Calculated properties

tetragonal ScHfRhZn (space group No. 99), (110) facet, 4.6 Å thick film | PET-OMat-S (machine-learned potential) | surface energy: 1.36 J/m2